In2AsP in P3m1 | GFN1-xTB (tight binding) | volume: 27.2 A^3/atom
ZrSnSe4 in P-4m2 | PET-MAD-S 1.6 (machine-learned potential) (remark: without LO-TO splitting) | highest-frequency Γ mode without LO–TO splitting: 236 cm-1